Computed values

CoSc2RhTe2 (P-4m2), (001) surface, no spin; r2SCAN; surface energy: 1.24 J/m²
Bi4Ca3Sc4 (Immm, orthorhombic); r2SCAN; formation energy: -0.72 eV per atom
AgCl2 (silver dichloride) (I4_1/amd, tetragonal), double counting: following, kelvin: 600; r2SCAN+DMFT at 600 K, paramagnetic; paramagnet's gap by DMFT: 0.0 eV; mass enhancement by DMFT: 1.03
GeMoTc6 (P-6m2, hexagonal); r2SCAN; volume: 14.4 Å³ per atom
InLa3SiTe7 (P6_3, hexagonal); r2SCAN with independent particles and HSE06's gap; spread of the onset of absorption between polarisations: 0.13 eV; electronic permittivity by independent particles: 12.04; limiting solar efficiency of a film 30 nm thick: 7.8 %; absorption coefficient at 589 nm: 14.92 per μm
Pd3V (P6_3/mmc, hexagonal); r2SCAN; formation energy: -0.28 eV per atom
Ca2Au5Zn5 (Pmmm), (120) surface; r2SCAN; surface energy: 0.94 J/m²
Ba2N (dibarium nitride) (P-6m2, hexagonal); rev-vdW-DF2 (remark: the magnetic order is undecided); largest atomic moment: 0.17 μB; magnetisation: 0.03 T; size of the spin polarisation at Fermi level: 19 %
O6Rh2W (P-31m, trigonal), temperature: 300; r2SCAN+U; lattice thermal conductivity in its best direction at 300 K by the Boltzmann equation in r2SCAN+U: 32.94 W/(m K); mean lattice thermal conductivity with one isotope of each element at 300 K by the Boltzmann equation in r2SCAN+U: 31.49 W/(m K); share of the heat-carrying phonons' scattering that is by four-phonon collisions at 300 K by the Boltzmann equation in r2SCAN+U: 2.0 %; free path beyond which half of the heat is carried at 300 K by the Boltzmann equation in r2SCAN+U: 89.0 nm; lattice thermal conductivity along a at 300 K by the Boltzmann equation in r2SCAN+U: 32.94 W/(m K); lattice thermal conductivity along b at 300 K by the Boltzmann equation in r2SCAN+U: 32.94 W/(m K)
BTaW2 (I4_1/amd, tetragonal), (114) face; r2SCAN; surface energy: 3.56 J/m²
CrO7TaY2 (Imma, orthorhombic); r2SCAN+U; formation energy: -3.42 eV per atom
AlB12Mg2Ti3 (P6/mmm, hexagonal), spin-orbit: if heavy; r2SCAN; phonon-limited resistivity at 300 K along the best direction in r2SCAN, with any correction for spin-orbit coupling: 6.60 μΩ cm; ratio of the highest to the lowest resistivity by direction in r2SCAN, with any correction for spin-orbit coupling: 3.27; phonon-limited resistivity at 77 K by Ziman's formula in r2SCAN, with any correction for spin-orbit coupling: 0.19 μΩ cm; rise of the phonon-limited resistivity with temperature at 300 K: 0.606 % per K; Drude lifetime of the electrons at 300 K in r2SCAN, with any correction for spin-orbit coupling: 36.7 fs; plasma energy in r2SCAN, with any correction for spin-orbit coupling: 3.94 eV